Computed values

With r²SCAN+rVV10, we obtain for CrTiSe4 in P2/m an energy cost of exfoliation per unit area (ΔE_exf) of 22.1 meV Å⁻², an E_exfoliation of 78 meV per atom, a monolayer density of states at the Fermi level of 0.32 per eV per atom, a monolayer work function of 5.93 eV and a M_tot (monolayer) of 2.42 μB per formula unit.
With HSE06 hybrid DFT, we obtain for a (112) slab of copper titanium telluride Cu4TiTe4 in I-42m, No. 121 (Ti termination above 4 Te, from the bulk band edges) an IP of 4.6 eV.